Calculated properties

HSE06 hybrid DFT run on ZrGeTe4 [Cmc21], atomically thin sheet, 2 layers finished: calculated minimum direct band gap = 1.037 eV
revPBE+D3(BJ) run on InSn [Pm-3m] (remark: doubtful) finished: mean density of states in a window of roughly ±0.4 eV centred on E_F = 0.418 states/eV per atom